Calculated properties

GFN1-xTB (tight binding) run on InGa₂Al₂As₅ (I4̄m2) finished: G_VRH = 23.27 GPa, VRH Young's modulus = 61.96 GPa, C11 = 97.88 GPa, C12 = 35.97 GPa, C13 = 51.36 GPa, C33 = 77.79 GPa
PET-OMAD-S (machine-learned potential) run on scheelite-type RbTcO₄ finished: G_VRH = 8.36 GPa, VRH Young's modulus = 21.95 GPa, C11 = 29.44 GPa, C12 = 16.52 GPa, C13 = 14.30 GPa, C33 = 26.95 GPa
PET-OMat-S (machine-learned potential) run on BeAg₂GeSe₄ (I4̄) finished: G_VRH = 19.34 GPa, VRH Young's modulus = 51.73 GPa, C11 = 75.85 GPa, C12 = 46.12 GPa, C13 = 43.97 GPa, C33 = 61.57 GPa
SevenNet-l3i5 (machine-learned potential) run on Ba₂Co₃IrCu₂ (Pm) finished: G_VRH = 24.28 GPa, VRH Young's modulus = 65.65 GPa, highest Γ-point phonon frequency of the simulation cell = 258.4 cm⁻¹, mixing enthalpy with respect to R3m BaIr₂Cu and R3m BaCo₂Cu = 16.18 meV/atom, polycrystalline Poisson's ratio ν (Hill average) = 0.352, polycrystalline P-wave velocity = 3.694 km s⁻¹
GGA-PBEsol run on CsKPdGe2 (P-6m2) finished: G_VRH = 7.88 GPa, VRH Young's modulus = 20.74 GPa, polycrystalline Poisson's ratio ν (Hill average) = 0.317
MACE-MPA-0 (machine-learned potential) run on Gd₂Co₂Si₅Ge (Amm2) finished: G_VRH = 70.38 GPa, VRH Young's modulus = 178.1 GPa, highest Γ-point phonon frequency of the simulation cell = 408.0 cm⁻¹, mixing enthalpy with respect to I4mm GdCoSi₃ and I4mm GdCoGe₃ = 7.795 meV/atom, polycrystalline Poisson's ratio ν (Hill average) = 0.265, polycrystalline P-wave velocity = 5.789 km s⁻¹
PET-OMAD-S (machine-learned potential) run on AgCu (Pmma) finished: G_VRH = 33.66 GPa, VRH Young's modulus = 93.11 GPa, polycrystalline Poisson's ratio ν (Hill average) = 0.383, polycrystalline P-wave velocity = 4.186 km s⁻¹, polycrystalline transverse sound velocity = 1.822 km s⁻¹, Debye temperature from elastic wave velocities = 253.9 K
GGA-PBEsol run on RbVOBr₂Cl₂ (C2) finished: G_VRH = 3.93 GPa, VRH Young's modulus = 9.88 GPa, highest Γ-point phonon frequency of the simulation cell = 1025 cm⁻¹, mixing enthalpy with respect to C2 RbVOBr₄ and C2 RbVOCl₄ = 3.544 meV/atom, polycrystalline Poisson's ratio ν (Hill average) = 0.257, polycrystalline P-wave velocity = 1.908 km s⁻¹
PET-MAD-S 1.6 (machine-learned potential) run on MgGaAl (I4mm) finished: G_VRH = 16.00 GPa, VRH Young's modulus = 43.75 GPa, C11 = 89.27 GPa, C12 = 39.41 GPa, C13 = 35.83 GPa, C33 = 94.29 GPa
GGA-PBEsol run on ZnSnF₆ (P312) finished: G_VRH = 28.05 GPa, VRH Young's modulus = 70.71 GPa, C11 = 70.00 GPa, C12 = 28.44 GPa, C13 = 38.43 GPa
HSE06+D3(BJ) run on Al4SeS3H4 (P1) finished: G_VRH = 12.72 GPa, VRH Young's modulus = 31.21 GPa, highest Γ-point phonon frequency of the simulation cell = 4313 cm⁻¹, polycrystalline Poisson's ratio ν (Hill average) = 0.227
SevenNet-0 (machine-learned potential) run on NaTlIn₂Cl₄ (P2/m) finished: G_VRH = 6.65 GPa, VRH Young's modulus = 18.16 GPa, polycrystalline Poisson's ratio ν (Hill average) = 0.365, polycrystalline P-wave velocity = 2.787 km s⁻¹, polycrystalline transverse sound velocity = 1.286 km s⁻¹, Debye temperature from elastic wave velocities = 137.5 K
GGA-PBEsol run on Ca₂PdO₄ (Cmmm) finished: G_VRH = 54.74 GPa, VRH Young's modulus = 139.6 GPa, polycrystalline Poisson's ratio ν (Hill average) = 0.275, polycrystalline P-wave velocity = 6.475 km s⁻¹, polycrystalline transverse sound velocity = 3.607 km s⁻¹
r2SCAN meta-GGA run on CoCu₇ (Fm3̄m) (remark: not the ground state; doubtful) finished: G_VRH = 62.16 GPa, VRH Young's modulus = 165.1 GPa, C11 = 203.7 GPa, C12 = 138.5 GPa, C44 = 95.62 GPa, polycrystalline Poisson's ratio ν (Hill average) = 0.328
PET-OMat-S (machine-learned potential) run on NaLaSeS (C2/m) finished: G_VRH = 20.29 GPa, VRH Young's modulus = 50.97 GPa, highest Γ-point phonon frequency of the simulation cell = 221.8 cm⁻¹, mixing enthalpy with respect to R3̄m NaLaSe₂ and R3̄m NaLaS₂ = 5.526 meV/atom, polycrystalline Poisson's ratio ν (Hill average) = 0.256, polycrystalline P-wave velocity = 3.863 km s⁻¹
PET-OMAD-S (machine-learned potential) run on Ta₂Si (I4/mcm) finished: G_VRH = 91.18 GPa, VRH Young's modulus = 236.2 GPa, C11 = 293.6 GPa, C12 = 155.2 GPa, C13 = 142.5 GPa, C33 = 263.9 GPa